DFT results

At the BEEF-vdW, on RPBE's structures level, Zr₃PbN (130) (space group Cmcm, no. 63) shows a ΔE_ads of H* (DFT, BEEF-vdW) of -1.20 eV.
At the HSE06 level, Ag₂ZrTeO₆ (space group R3̄, no. 148) shows a computed energy gap of 3.5 eV.